First-principles data

At the HSE06 level, H_i–In_Hf in baddeleyite-type hafnia (charge +1, spin 1/2, about C1 symmetry, nucleus: Hf with 7 O at 2.07 to 2.20 Å, 2.07 Å from the atom with the most spin) (remark: the isotropic part lacks core polarization) shows a principal component of A(¹⁷⁷Hf) with the smallest absolute value of -21.0 MHz, a ¹⁷⁷Hf principal hyperfine coupling constant (middle by magnitude) of -22.9 MHz and a largest-magnitude principal value of the ¹⁷⁷Hf hyperfine tensor of -23.5 MHz.